{"formula": "C5H5ClCuN2O3", "sg": "C2/c", "xc": "r2SCAN+rVV10", "mean atoms-in-molecules (AIM) basin volume for Cu [Å^3]": 11.2, "mean atoms-in-molecules (AIM) basin volume for C [Å^3]": 8.0, "mean atoms-in-molecules (AIM) basin volume for O [Å^3]": 16.7, "mean atoms-in-molecules (AIM) basin volume for N [Å^3]": 12.4, "mean atoms-in-molecules (AIM) basin volume for H [Å^3]": 4.0, "mean atoms-in-molecules (AIM) basin volume for Cl [Å^3]": 30.8}
{"formula": "Ba₃Ca₂Mg₇", "sg": "R3̄m", "xc": "r²SCAN", "mean atoms-in-molecules (AIM) basin volume for Ba [Å^3]": 35.7, "mean atoms-in-molecules (AIM) basin volume for Ca [Å^3]": 20.5, "mean atoms-in-molecules (AIM) basin volume for Mg [Å^3]": 39.4}
{"formula": "Al₂AuPd₂", "sg": "Cmc2₁", "xc": "r²SCAN", "mean atoms-in-molecules (AIM) basin volume for Pd [Å^3]": 20.1, "mean atoms-in-molecules (AIM) basin volume for Au [Å^3]": 22.8, "mean atoms-in-molecules (AIM) basin volume for Al [Å^3]": 6.8}
{"formula": "KDy(SO₄)₂·H₂O", "sg": "P2₁/c", "xc": "r²SCAN", "mean atoms-in-molecules (AIM) basin volume for K [Å^3]": 20.3, "mean atoms-in-molecules (AIM) basin volume for Dy [Å^3]": 13.0, "mean atoms-in-molecules (AIM) basin volume for H [Å^3]": 2.0, "mean atoms-in-molecules (AIM) basin volume for S [Å^3]": 3.4, "mean atoms-in-molecules (AIM) basin volume for O [Å^3]": 15.5}
{"formula": "Ga₄Ti₂Zr", "sg": "I4/mmm", "xc": "r²SCAN", "mean atoms-in-molecules (AIM) basin volume for Zr [Å^3]": 16.1, "mean atoms-in-molecules (AIM) basin volume for Ti [Å^3]": 11.6, "mean atoms-in-molecules (AIM) basin volume for Ga [Å^3]": 19.1}
{"formula": "FePRe", "sg": "Pnma", "xc": "r²SCAN", "mean atoms-in-molecules (AIM) basin volume for Re [Å^3]": 13.9, "mean atoms-in-molecules (AIM) basin volume for Fe [Å^3]": 9.2, "mean atoms-in-molecules (AIM) basin volume for P [Å^3]": 11.7}
{"formula": "Cl₆InSrY", "sg": "P3̄1c", "xc": "r2SCAN+rVV10", "mean atoms-in-molecules (AIM) basin volume for Sr [Å^3]": 19.1, "mean atoms-in-molecules (AIM) basin volume for Y [Å^3]": 13.9, "mean atoms-in-molecules (AIM) basin volume for In [Å^3]": 31.9, "mean atoms-in-molecules (AIM) basin volume for Cl [Å^3]": 36.2}
{"formula": "Ba₂Pd₁₂Si₇", "sg": "P6̄", "xc": "r²SCAN", "mean atoms-in-molecules (AIM) basin volume for Ba [Å^3]": 22.3, "mean atoms-in-molecules (AIM) basin volume for Pd [Å^3]": 17.7, "mean atoms-in-molecules (AIM) basin volume for Si [Å^3]": 13.3}
{"formula": "K₂LiV₅O₁₄·5H₂O", "sg": "P1̄", "xc": "r²SCAN", "mean atoms-in-molecules (AIM) basin volume for K [Å^3]": 20.4, "mean atoms-in-molecules (AIM) basin volume for Li [Å^3]": 3.2, "mean atoms-in-molecules (AIM) basin volume for V [Å^3]": 6.4, "mean atoms-in-molecules (AIM) basin volume for O [Å^3]": 15.5, "mean atoms-in-molecules (AIM) basin volume for H [Å^3]": 2.0}
{"formula": "Cu3TeS4", "sg": "Pmn21", "xc": "r²SCAN", "mean atoms-in-molecules (AIM) basin volume for Cu [Å^3]": 13.3, "mean atoms-in-molecules (AIM) basin volume for Te [Å^3]": 25.3, "mean atoms-in-molecules (AIM) basin volume for S [Å^3]": 23.2}
{"formula": "CuNaTe", "sg": "P4/nmm", "xc": "r²SCAN", "mean atoms-in-molecules (AIM) basin volume for Na [Å^3]": 9.8, "mean atoms-in-molecules (AIM) basin volume for Cu [Å^3]": 15.5, "mean atoms-in-molecules (AIM) basin volume for Te [Å^3]": 42.3}
{"formula": "Cl₅RbSrZn", "sg": "C2/c", "xc": "r2SCAN+rVV10", "mean atoms-in-molecules (AIM) basin volume for Rb [Å^3]": 29.4, "mean atoms-in-molecules (AIM) basin volume for Sr [Å^3]": 18.8, "mean atoms-in-molecules (AIM) basin volume for Zn [Å^3]": 12.7, "mean atoms-in-molecules (AIM) basin volume for Cl [Å^3]": 36.6}
{"formula": "I₈Rb₂TcTl", "sg": "P2/m", "xc": "r2SCAN+rVV10", "mean atoms-in-molecules (AIM) basin volume for Rb [Å^3]": 30.1, "mean atoms-in-molecules (AIM) basin volume for Tl [Å^3]": 26.8, "mean atoms-in-molecules (AIM) basin volume for Tc [Å^3]": 16.1, "mean atoms-in-molecules (AIM) basin volume for I [Å^3]": 47.9}
{"formula": "InSb₂Zr₆", "sg": "P6̄2m", "xc": "r²SCAN", "mean atoms-in-molecules (AIM) basin volume for Zr [Å^3]": 19.0, "mean atoms-in-molecules (AIM) basin volume for In [Å^3]": 27.9, "mean atoms-in-molecules (AIM) basin volume for Sb [Å^3]": 32.2}
{"formula": "Ag₃Br₂F₆Ga", "sg": "C2/m", "xc": "r²SCAN", "mean atoms-in-molecules (AIM) basin volume for Ag [Å^3]": 17.0, "mean atoms-in-molecules (AIM) basin volume for Ga [Å^3]": 6.6, "mean atoms-in-molecules (AIM) basin volume for Br [Å^3]": 26.8, "mean atoms-in-molecules (AIM) basin volume for F [Å^3]": 14.2}
{"formula": "CrMg₆N₅", "sg": "P6₃/mcm", "xc": "r²SCAN", "mean atoms-in-molecules (AIM) basin volume for Mg [Å^3]": 5.4, "mean atoms-in-molecules (AIM) basin volume for Cr [Å^3]": 17.5, "mean atoms-in-molecules (AIM) basin volume for N [Å^3]": 19.6}
{"formula": "AtNaO₃", "sg": "Pnma", "xc": "r²SCAN", "mean atoms-in-molecules (AIM) basin volume for Na [Å^3]": 7.8, "mean atoms-in-molecules (AIM) basin volume for At [Å^3]": 17.2, "mean atoms-in-molecules (AIM) basin volume for O [Å^3]": 15.2}
{"formula": "IrNi", "sg": "P6̄m2", "xc": "r²SCAN", "mean atoms-in-molecules (AIM) basin volume for Ni [Å^3]": 10.3, "mean atoms-in-molecules (AIM) basin volume for Ir [Å^3]": 15.3}
{"formula": "LiYO2", "sg": "Pnma", "xc": "r²SCAN", "mean atoms-in-molecules (AIM) basin volume for Li [Å^3]": 3.1, "mean atoms-in-molecules (AIM) basin volume for Y [Å^3]": 12.6, "mean atoms-in-molecules (AIM) basin volume for O [Å^3]": 16.9}
{"formula": "Ce6Mg23Si", "sg": "Fm-3m", "xc": "r²SCAN", "mean atoms-in-molecules (AIM) basin volume for Ce [Å^3]": 28.4, "mean atoms-in-molecules (AIM) basin volume for Mg [Å^3]": 24.8, "mean atoms-in-molecules (AIM) basin volume for Si [Å^3]": 33.9}
{"formula": "cobalt phosphoselenide (CoPSe)", "sg": "Pbca", "xc": "r²SCAN", "mean atoms-in-molecules (AIM) basin volume for Co [Å^3]": 10.3, "mean atoms-in-molecules (AIM) basin volume for P [Å^3]": 15.1, "mean atoms-in-molecules (AIM) basin volume for Se [Å^3]": 18.7}
{"formula": "YbY2S4", "sg": "I-42d", "xc": "r²SCAN", "mean atoms-in-molecules (AIM) basin volume for Yb [Å^3]": 15.1, "mean atoms-in-molecules (AIM) basin volume for Y [Å^3]": 14.3, "mean atoms-in-molecules (AIM) basin volume for S [Å^3]": 25.4}
{"formula": "Nb₁₄PdW", "sg": "Cmmm", "xc": "r²SCAN", "mean atoms-in-molecules (AIM) basin volume for Nb [Å^3]": 17.2, "mean atoms-in-molecules (AIM) basin volume for W [Å^3]": 20.8, "mean atoms-in-molecules (AIM) basin volume for Pd [Å^3]": 20.1}
{"formula": "Ga₂Mo₅Ti", "sg": "P4̄m2", "xc": "r²SCAN", "mean atoms-in-molecules (AIM) basin volume for Ti [Å^3]": 9.9, "mean atoms-in-molecules (AIM) basin volume for Mo [Å^3]": 16.4, "mean atoms-in-molecules (AIM) basin volume for Ga [Å^3]": 14.6}
{"formula": "Ag₃Ce₂NaS₆", "sg": "C2/m", "xc": "r²SCAN", "mean atoms-in-molecules (AIM) basin volume for Na [Å^3]": 9.0, "mean atoms-in-molecules (AIM) basin volume for Ag [Å^3]": 19.6, "mean atoms-in-molecules (AIM) basin volume for Ce [Å^3]": 18.5, "mean atoms-in-molecules (AIM) basin volume for S [Å^3]": 26.1}
{"formula": "RbNaNiAs2", "sg": "Cmcm", "xc": "r²SCAN", "mean atoms-in-molecules (AIM) basin volume for Rb [Å^3]": 27.1, "mean atoms-in-molecules (AIM) basin volume for Na [Å^3]": 10.5, "mean atoms-in-molecules (AIM) basin volume for Ni [Å^3]": 16.2, "mean atoms-in-molecules (AIM) basin volume for As [Å^3]": 33.5}
{"formula": "Bi₂CaMgRa", "sg": "Cmc2₁", "xc": "r2SCAN+rVV10", "mean atoms-in-molecules (AIM) basin volume for Ra [Å^3]": 36.3, "mean atoms-in-molecules (AIM) basin volume for Ca [Å^3]": 15.9, "mean atoms-in-molecules (AIM) basin volume for Mg [Å^3]": 8.8, "mean atoms-in-molecules (AIM) basin volume for Bi [Å^3]": 59.2}
{"formula": "Al₂CePt₂", "sg": "P4/nmm", "xc": "r²SCAN", "mean atoms-in-molecules (AIM) basin volume for Ce [Å^3]": 20.3, "mean atoms-in-molecules (AIM) basin volume for Pt [Å^3]": 30.3, "mean atoms-in-molecules (AIM) basin volume for Al [Å^3]": 7.1}
{"formula": "Ca₂Ir₂Mg", "sg": "C2/c", "xc": "r²SCAN", "mean atoms-in-molecules (AIM) basin volume for Ca [Å^3]": 14.2, "mean atoms-in-molecules (AIM) basin volume for Mg [Å^3]": 8.0, "mean atoms-in-molecules (AIM) basin volume for Ir [Å^3]": 36.1}
{"formula": "SrCaGe2N4", "sg": "I-4", "xc": "r²SCAN", "mean atoms-in-molecules (AIM) basin volume for Sr [Å^3]": 16.3, "mean atoms-in-molecules (AIM) basin volume for Ca [Å^3]": 12.8, "mean atoms-in-molecules (AIM) basin volume for Ge [Å^3]": 9.2, "mean atoms-in-molecules (AIM) basin volume for N [Å^3]": 15.6}
{"formula": "AsLa₄SSb₂", "sg": "P2/m", "xc": "r2SCAN+rVV10", "mean atoms-in-molecules (AIM) basin volume for La [Å^3]": 23.7, "mean atoms-in-molecules (AIM) basin volume for Sb [Å^3]": 42.5, "mean atoms-in-molecules (AIM) basin volume for As [Å^3]": 36.1, "mean atoms-in-molecules (AIM) basin volume for S [Å^3]": 31.7}
{"formula": "ZnCoMnF6", "sg": "P-31c", "xc": "r2SCAN+U", "mean atoms-in-molecules (AIM) basin volume for Zn [Å^3]": 8.5, "mean atoms-in-molecules (AIM) basin volume for Co [Å^3]": 9.1, "mean atoms-in-molecules (AIM) basin volume for Mn [Å^3]": 10.2, "mean atoms-in-molecules (AIM) basin volume for F [Å^3]": 13.4}